Computed values

| compound | space group | system | theory | surface energy σ [J m⁻²] |
|---|---|---|---|---|
| Fe3CoAl4 | #123 | (110) surface plane | r2SCAN | 2.18 |
| AgCd2InS4 | #31 | (100) surface plane | r2SCAN | 0.43 |
| Pd4InGe | Pmc21 | (130) surface | r2SCAN | 1.29 |
| ScInTe3 | R3c | (11-20) surface | r2SCAN+rVV10 | 0.56 |